DFT results

Calculations on a (101̄1)-cut slab of Sr₄In₂Ga (roughly 14 angstroms thick, using the ordered phase's crystallographic axes, outermost strontium atoms replaced by lanthanum) with DFT (PBEsol) yield a mean distance to the nearest neighbour of 3.260 Å, a height between the outermost atoms of 12.32 Å and a distance from a replaced site to the nearest atom of the rest of the film of 3.062 Å.
With HSE06+D3(BJ), we obtain for HfSTe in P2/m (remark: doubtful: it includes the strain energy of another functional's geometry) an energy of formation of -1.40 eV/atom.
Calculations on a neutral molybdenum antisite on the iron site (site 2 of 4) in Mo₃RuFe₈ in P3m1 (36-atom simulation cell) with DFT (r2SCAN) (remark: doubtful) yield a density of states within about 0.4 eV of the Fermi level of 1.087 states/eV per atom, a spin polarisation near the Fermi level of -9.30 %, a net spin moment of the cell of 44.72 μB and a largest spin moment on one atom of 2.404 μB.
Calculations on the Ca₂Cu₃Zn (101̄0) surface in P6₃/mmc (13.8 Å thick layer) with hybrid DFT (HSE06) yield a density of states within about 0.2 eV of the Fermi level of 0.450 states/eV per atom.
With DFT (PBEsol), we obtain for Mg₂Cd₄SeS₄Te in Cm a mean electron mass of 0.13 m_e.
Calculations on a zinc-for-gallium substitution in Ta₄GaP in P4/mcc (1 in every 4 substituted) with DFT (r2SCAN) yield a lattice constant a of 6.138 Å, a lattice constant c of 5.121 Å, a mean distance from the doped site to its 10 nearest neighbours of 2.673 Å and a change in volume per atom of -0.189 %.
With DFT (r2SCAN), we obtain for the LaIrAl₂ (112̄0) surface in R3m (6.5 Å thick layer) a work function of 3.75 eV.
With DFT (PBEsol), we obtain for a neutral missing iridium atom in Ca₄Ir in Pm3̄m (40-atom simulation cell) a density of states within about 0.4 eV of the Fermi level of 0.706 states/eV per atom.